## PbSi$_4$C$_5$ in R3m, #160, neutral lead-on-silicon antisite (PbSi) (site 4 of 4), 30-site supercell, all Δμ = 0 relative to the elemental phases
vdW-DF-C09 results
remark: doubtful: it includes the strain energy of another functional's geometry
formation energy E$_f$: 4.0 eV